Simulation summary

| compound | symmetry | case | theory | remark | result |
|---|---|---|---|---|---|
| diamond cubic Si | Fd-3m | interstitial Rh, charge +1, spin 1, about Td symmetry, nucleus: Si with 4 Si at 2.36 to 2.40 Å and 1 Rh at 2.75 Å, 2.75 Å from the atom with the most spin, mean of 6 alike | r2SCAN on HSE06 geometries | - | spin-up minus spin-down electron count in the atom's Voronoi cell 0.023 electrons |
| Cl-covered monoclinic HfO2(-111), 9.2 Cl atoms/nm² | - | reaction Hf(OiPr)2* + 2 Cl* → Hf vacancy + HfCl2(OiPr)2(g) at a top Hf atom (originally bonded to 4 O and 3 Cl), A = 1.31 nm² per surface cell | ωB97M-V//r2SCAN+rVV10 | not checked against measurements; includes the strain of a crowded layer; may include a rearrangement of the surface | etch product desorption energy 2.31 eV |